TaZn2 (P63/mmc), In substituting for Zn (6-fold site), 1 in 24
functional: r2SCAN+SOC
remark: doubtful: it includes the strain energy of another functional's geometry
substitution energy E_sub: 0.52 eV

Zr3IrRhAuZn3 (P3), Cd substituting for Zn, 1 in 9
functional: HSE06
substitution energy E_sub: 0.54 eV

titanium dioxide-II, Rh-on-Ti substitution, 1 of 8 replaced
functional: HSE06
substitution energy E_sub: 7.81 eV

orthorhombic perovskite SZO (Pnma), Rb-on-Sr substitution, 1 of 8 replaced
functional: r²SCAN
substitution energy E_sub: 5.25 eV

strontium stannate (Imma), Y-on-Sr substitution, 1 of 6 replaced
functional: MS1
remark: doubtful: it includes the strain energy of another functional's geometry
substitution energy E_sub: -0.46 eV

CdC2O4 (P21/c), Ge substituting for C, 1 in 8
functional: r2SCAN+D3(BJ)
substitution energy E_sub: 0.93 eV

ordered WSe₀.₅Te₁.₅, Sb-on-Te substitution (site 1 of 3) in a sheet, 1 of 18 replaced
functional: PBEsol
remark: doubtful
substitution energy E_sub: 1.37 eV

ordered Cd₀.₆₂₅Zn₀.₃₇₅S₀.₈₇₅Se₀.₁₂₅ (P3m1), Cl-on-S substitution (site 5 of 7), 1 of 21 replaced
functional: r2SCAN+rVV10
substitution energy E_sub: 1.20 eV